Calculated properties

formula & symmetry & case & theory & remark & result \\
\hline
HfZrTi2O8 & Pm & +3% uniaxial strain along [010] & DFT (PBEsol) & doubtful & hole mass (harmonic mean over directions) 1.950 m_e \\
LiGaS2 & P3m1 & - & DFT (PBE) & doubtful & hole mass (harmonic mean over directions) 0.897 m_e \\
La$_{2}$GeSiO$_{7}$ & No. 8 & - & mBJ & doubtful & hole mass (harmonic mean over directions) 2.268 m_e \\
Sn$_{3}$SSe$_{5}$ & No. 146 & -0.75% biaxial strain in the (0001) plane & PBE+D3 & - & hole mass (harmonic mean over directions) 0.672 m_e; energy relative to the unstrained cell 1.035 meV/atom; mean in-plane stress, positive in tension -0.833 GPa \\
Mg$_{3}$SeTe$_{2}$ & No. 44 & - & DFT (PBEsol) & doubtful & hole mass (harmonic mean over directions) 0.756 m_e \\
ZrTiO4 & I-4m2 & +1% biaxial strain in the (001) plane & DFT (PBE) & - & hole mass (harmonic mean over directions) 2.672 m_e; energy relative to the unstrained cell 1.951 meV/atom; mean in-plane stress, positive in tension 2.397 GPa \\
ordered W$_{0.5}$Mo$_{0.5}$O$_{2}$ & - & nanosheet & DFT (PBEsol) & - & hole mass (harmonic mean over directions) 0.751 m_e \\
ordered BaZr$_{0.5}$Ti$_{0.5}$O$_{3}$ & No. 25 & -1% biaxial strain in the (001) plane & DFT (PBE) & doubtful & hole mass (harmonic mean over directions) 1.238 m_e \\
InGaZnO$_{4}$ (indium gallium zinc oxide) & No. 160 & +1.6% biaxial strain in the (0001) plane, other dimensions held & DFT (PBE) & doubtful & hole mass (harmonic mean over directions) 0.951 m_e \\
ordered Hf$_{0.5}$Zr$_{0.5}$O$_{2}$ & No. 115 & +3% uniaxial strain along [110] & DFT (PBE) & doubtful & hole mass (harmonic mean over directions) 1.465 m_e \\
In$_{2}$Sc$_{2}$YN$_{5}$ & No. 160 & - & DFT (LDA) & - & hole mass (harmonic mean over directions) 0.406 m_e \\
Ta$_{2}$ScLuO$_{8}$ & No. 8 & -2% uniaxial strain along [100] & PW91 & - & hole mass (harmonic mean over directions) 7.646 m_e; energy relative to the unstrained cell 3.284 meV/atom; uniaxial stress, positive in tension -3.512 GPa \\
CaSc2ZrO6 & R32 & - & DFT (PBE) & - & hole mass (harmonic mean over directions) 0.812 m_e \\
ordered AlAs$_{0.25}$Sb$_{0.75}$ & No. 121 & -2.4% biaxial strain in the (001) plane & PBE+D3(BJ) & - & hole mass (harmonic mean over directions) 0.195 m_e \\
NaAgNb2O6 & R3 & at 2 GPa & GLLB-SC & doubtful & hole mass (harmonic mean over directions) 2.287 m_e \\
CuRb$_{2}$SbCl$_{6}$ & No. 225 & - & optB88-vdW & - & hole mass (harmonic mean over directions) 0.397 m_e \\
α-trisilicon tetranitride & - & - & DFT (LDA) & - & hole mass (harmonic mean over directions) 1.411 m_e \\
ZnSnO$_{2}$ & No. 99 & - & DFT (r2SCAN) & doubtful & hole mass (harmonic mean over directions) 1.094 m_e \\
Al$_{3}$Sc$_{2}$BN$_{6}$ & No. 8 & - & DFT (PBE) & - & hole mass (harmonic mean over directions) 2.644 m_e \\
Mg4TeO7 & F-43m & -2.4% biaxial strain in the (001) plane & DFT (PBEsol) & doubtful & hole mass (harmonic mean over directions) 1.962 m_e \\
SnCdTl$_{2}$Te$_{4}$ & No. 121 & +1.5% uniaxial strain along [110] & MS2 & - & hole mass (harmonic mean over directions) 0.456 m_e \\
Ti$_{2}$ZnNiO$_{6}$ & No. 146 & - & DFT (PBEsol) & doubtful & hole mass (harmonic mean over directions) 2.194 m_e \\
HgZnS2 & Cm & +0.8% biaxial strain in the (001) plane & DFT (PBEsol) & - & hole mass (harmonic mean over directions) 0.161 m_e \\
Ga4N3Cl3 & - & sheet, -2% uniaxial strain along a shortest lattice vector & PBE+D3(BJ) & - & hole mass (harmonic mean over directions) 2.107 m_e \\